Simulation summary

r²SCAN+rVV10 run on Sc4BiS2 (Pnma) finished: E_f = -1.48 eV atom⁻¹
r²SCAN+rVV10 run on LaAuI (P-3m1) finished: E_f = -1.22 eV atom⁻¹